Computed values

iridium ditelluride [#205], +3% strain along [111], no Poisson relaxation by PET-MAD-S 1.6 (machine-learned potential) → elastic strain energy 10.07 meV/atom, uniaxial stress (+ tensile, − compressive) 4.545 GPa
B<sub>2</sub>C<sub>6</sub>Cs [#38], uniaxial strain ∥ [010]: +1.6% by GGA-PBE (remark: doubtful) → elastic strain energy 2.566 meV/atom
N<sub>6</sub>Nb<sub>5</sub>Ta [#189], -1.6% (0001) biaxial strain by CHGNet 0.3.0 (machine-learned potential) → elastic strain energy 3.319 meV/atom, average of the two in-plane principal stresses (tension taken as positive) -3.469 GPa
fluorite-type cobalt disilicide [#225], uniaxial strain ∥ [110]: -1.5% by GFN1-xTB (tight binding) → elastic strain energy 1.044 meV/atom, uniaxial stress (+ tensile, − compressive) -1.640 GPa
GaInN<sub>2</sub> [#156], +0.75% (0001) biaxial strain by GFN1-xTB (tight binding) → elastic strain energy 0.842 meV/atom, average of the two in-plane principal stresses (tension taken as positive) 1.174 GPa
Ba<sub>2</sub>HfTe<sub>4</sub> [#139], +2.4% equibiaxial strain in (001), other strain components zero by PET-OMat-S (machine-learned potential) → elastic strain energy 10.83 meV/atom, average of the two in-plane principal stresses (tension taken as positive) 1.768 GPa
Ge<sub>3</sub>Si [#187], +2% strain along [0001], no Poisson relaxation by PET-OMAD-S (machine-learned potential) → elastic strain energy 4.035 meV/atom, uniaxial stress (+ tensile, − compressive) 2.849 GPa
epsilon-dititanium nitride, +1% (001) biaxial strain by PET-OMat-S (machine-learned potential) → elastic strain energy 3.162 meV/atom, average of the two in-plane principal stresses (tension taken as positive) 3.518 GPa